{"compound": "LiBGeS4", "space_group": "#82", "system": "ordering with I-4 symmetry, 78% of pairs unlike", "method": "MS1", "remark": "doubtful: it includes the strain energy of another functional's geometry", "energy relative to the I-4 order with 100% unlike pairs [meV/atom]": 35.93}
{"compound": "Rb2CdGeSe4", "space_group": "#5", "method": "vdW-DF3-opt1", "remark": "doubtful: it includes the strain energy of another functional's geometry", "energy relative to the I-4 order with 100% unlike pairs [meV/atom]": 41.05}
{"compound": "NaAlSiO4", "space_group": "#82", "system": "ordering with I-4 symmetry, 33% of pairs unlike", "method": "GGA-PBEsol", "energy relative to the I-4 order with 100% unlike pairs [meV/atom]": 87.94}
{"compound": "AgAlGeO4", "space_group": "C2", "method": "r²SCAN", "energy relative to the I-4 order with 100% unlike pairs [meV/atom]": 20.89}